DFT results

Task: estimate the HSE06 result for Al2GaInSb4 [P1] (P1 configuration, 50% heteroatomic pairs) (remark: doubtful: it includes the strain energy of another functional's geometry).
Answer: ΔE relative to the Cm ordered structure (46% unlike pairs) 0.674 meV atom⁻¹

Task: estimate the WC result for Al8P3As5 [Cm] (Cm configuration, 33% heteroatomic pairs) (remark: doubtful: it includes the strain energy of another functional's geometry).
Answer: ΔE relative to the Cm ordered structure (46% unlike pairs) -0.013 meV atom⁻¹

Task: estimate the PET-OMat-S (machine-learned potential) result for Zn2HgCdS4 [P1] (Cm configuration, 54% heteroatomic pairs).
Answer: ΔE relative to the Cm ordered structure (46% unlike pairs) -20.16 meV atom⁻¹

Q: What does PBE+D3 give for Hg4S2SeTe [P1] (P1 configuration, 58% heteroatomic pairs) (remark: doubtful: it includes the strain energy of another functional's geometry)?
A: The ΔE relative to the Cm ordered structure (46% unlike pairs) is -7.702 meV atom⁻¹.